compound  symmetry  theory  NN Fe–Co separation [angstrom]  NN Ti–Co separation [angstrom]
TiFe2Co3  Cmmm  r²SCAN  2.46  2.50